DFT results

At the r2SCAN meta-GGA level, N_i^0 in Al4 B3 Ga1 N8 (Cm) (supercell of 48 atoms) shows a largest atomic shift in the host crystal of 2.459 angstrom.
According to B1WC, Mn substituting for Zn (site 2 of 2) in MgZn2O3 (P-3m1) (1 in 16) has a theoretical ε(lowest unoccupied) − ε(highest occupied) of 1.606 eV, a net spin magnetization integrated over the cell of 5 Bohr magnetons and a maximum local spin moment of 4.512 Bohr magnetons.
At the PET-MAD-S 1.6 (machine-learned potential) level, HfZr3Se12 (hafnium zirconium selenide) (Cm) (remark: doubtful: it includes the strain energy of another functional's geometry) shows a ΔH_f of -1.22 eV atom⁻¹.
At the HSE06 hybrid DFT level, the (111) surface of Ba2OsH6 (barium osmium hydride) (Fm-3m) (film thickness 18.4 Å) shows a surface energy per unit area of 0.40 J/m2.